Calculated properties

crystal, case, method, remark, ⁶⁷Zn C_Q [MHz]
amorphous In-Zn-O with In:Zn = 1:3, "Zn atom (bonded to 4 O at 1.95 to 2.02 Å), undefected host, quenched structure no. 3", r²SCAN with semicore states, such values missed their lab check; a learned potential made the glass, -13.5
amorphous InGaZnO_x (In/Ga/Zn molar ratio 1/3/6), "Zn atom (bonded to 4 O; 2.69 Å from the defect) at an O vacancy holding two H (charge +2; as one H on metal and a hydroxyl; the missing O was bonded to 1 In, 1 Ga and 2 Zn; nearest metals Ga at 1.9 Å, Zn at 2.0 Å, Zn at 2.2 Å, In at 3.1 Å and Ga at 3.5 Å)", LAK on r²SCAN geometries, "such values missed their lab check; a learned potential made the glass; the sign means little, as η is near 1", -11.9
amorphous InGaZnO4 of low density (5.24 g/cm³), "Zn atom (bonded to 4 O; 2.41 Å from the defect) at interstitial H (charge +1; as a hydroxyl; nearest metals Zn at 2.4 Å, Zn at 2.4 Å, In at 2.7 Å, In at 2.7 Å and In at 2.7 Å)", HSE06 on r²SCAN geometries, such values missed their lab check; a learned potential made the glass, 19.0
amorphous InGaZnO_x (In/Ga/Zn molar ratio 2/1/1), "Zn atom (bonded to 4 O; 2.53 Å from the defect) at interstitial H (charge -1; as a hydroxyl; nearest metals Zn at 2.5 Å, Ga at 2.8 Å, In at 2.8 Å, In at 3.0 Å and In at 3.0 Å)", LAK on r²SCAN geometries, "such values missed their lab check; a learned potential made the glass; it may ionize in a larger cell; metals trap two of the electrons, and in HSE06 such forms are almost never as stable as charge +1", 35.4